{"compound": "AlSb", "space_group": "F-43m", "system": "slip by 1/2[1-10] on (111), in the shuffle set, under 2% compressive biaxial strain in the plane", "method": "HSE06 on r²SCAN geometries", "remark": "not checked against measurements", "unstable stacking-fault energy, relaxed only along the normal [mJ/m²]": 963}
{"compound": "BAs", "space_group": "F-43m", "system": "slip by 1/2[1-10] on (111), in the shuffle set, under 3% compressive strain along the plane's normal, counting the work against that constant stress", "method": "LDA on r²SCAN geometries", "remark": "not checked against measurements", "unstable stacking-fault energy, relaxed only along the normal [mJ/m²]": 3226}
{"compound": "AlAs", "space_group": "F-43m", "system": "slip by 1/2[110] on the (001) plane, cut between adjacent atomic planes with a spacing of 1.42 Å", "method": "HSE06 on r²SCAN geometries", "remark": "not checked against measurements", "unstable stacking-fault energy, relaxed only along the normal [mJ/m²]": 2387}
{"compound": "IrAl", "space_group": "Pm-3m", "system": "[001](110) slip, biaxially compressed by 2% in the plane", "method": "RPBE on r²SCAN geometries", "remark": "not checked against measurements", "unstable stacking-fault energy, relaxed only along the normal [mJ/m²]": 1523}